rev-vdW-DF2//r2SCAN+rVV10 run on amorphous Si3N4 substrate covered with NH2 at 4.3 per nm² and NH at 4.3 per nm², etch step (*N)2SiF2 + H2O(g) → (*N)SiF2(OH) + *NH (H2O breaking the Si-N back bond; once the site has reacted with 1 HF), Si center, neighbors before reaction F (1.59 Å), F (1.60 Å), N (1.72 Å) and N (1.73 Å), scission of the 1.72 Å bond, 1.16 nm² cell (remark: not checked against measurements; its edge-sharing tetrahedra may be unusually reactive; one patch of a glass that a learned potential made; one site of one small amorphous model; the surface is metastable, as it has a lower form) finished: ΔE_rxn from isolated reactants to product = -0.32 eV
r2SCAN+rVV10 run on otherwise H-passivated Si(001)-2×1 surface with Ge as the topmost atomic layer, reaction GeH2* → Ge* + H2(g) (elimination from an adsorbed fragment; the group's H leaves with one of its own H atoms) bridging neighbouring atoms of two dimers in one row (Ge and Ge), A = 2.36 nm² per surface cell (remark: not checked against measurements) finished: reaction energy with products at infinite separation = 0.56 eV, ΔE_rxn (adsorbed products, before desorption) = 0.54 eV, desorption energy of the gas-phase product = 0.02 eV
RPBE//rev-vdW-DF2 run on surface reaction BHF2_ads → BF2_ads + H_ads on single-crystal Mo(111) (remark: not checked against measurements) finished: reaction energy for separately adsorbed reactants and products = -0.12 eV
RPBE//rev-vdW-DF2 run on bond-breaking step that turns adsorbed Hf(NH2)Cl2 into adsorbed Hf(NH2)Cl plus chlorine adatom on Hf/N-terminated HfN(100) (remark: this method puts whole depositions too far uphill; the program warned about an electronic state) finished: reaction energy for separately adsorbed reactants and products = -0.21 eV
r2SCAN+rVV10 run on bare W(110) surface, reaction HfCp(NMe2)3 → C11H22HfN3* + H* (by C-H scission; HfCp(NMe2)3 = (cyclopentadienyl)tris(dimethylamido)hafnium), A = 1.13 nm² per cell (remark: not checked against measurements) finished: ΔE, separated reactants → adsorbed products = -4.35 eV
rev-vdW-DF2 run on fragmentation of adsorbed SiCl2N(CH3)2 into N(CH3)2 and SiCl2 adspecies on Si-terminated t-MoSi2(112) (remark: not checked against measurements) finished: reaction energy for separately adsorbed reactants and products = 0.25 eV
rev-vdW-DF2 run on loss of one F atom from adsorbed SiFI to the surface, forming SiI* and F*, on Si-terminated TaSi2(10-12) (remark: not checked against measurements) finished: reaction energy for separately adsorbed reactants and products = -0.36 eV
r2SCAN on r2SCAN+rVV10 geometries run on a-SiOC (9 at.% C, H-free, Si42C10O64 supercell), reaction Si-O + HF → Si-F + H-O of one molecule with one Si-O bond, at a typical Si–O–Si linkage of 131°, breaking bond 1.6 Å, target Si bonded to 3 O and 1 C, leaving O to 2 Si (remark: the same calculation in r2SCAN+rVV10 missed its lab check on reaction energies; the glass is a bond-switching model; the attacked bond doesn't fully break) finished: reaction energy ΔE referenced to the isolated molecule and the bare glass, negative if favorable = 0.71 eV